Crystal, Symmetry, Method, Remark, Total magnetic moment per atom [μB/atom]
sudovikovite (platinum diselenide), -, optB86b-vdW, -, 0.00
Ca2 Nb1 Nd1 O6, Pc, hybrid DFT (HSE06), 4f moments left out, 0.00
In2 Mg2 S3 Se2, P-3m1, hybrid DFT (HSE06), -, 0.00
Bi3 Lu1 O6, R-3, hybrid DFT (HSE06), -, 0.00